Simulation summary

We ran LDA on CsVO<sub>3</sub>(010) in Pbcm, No. 57 (6.1 Å thick) and found that its calculated band gap is 2.96 eV. When bulk CsVO3 (Pbcm) is measured, the optical gap is 3.4 eV (approximate absorption edge).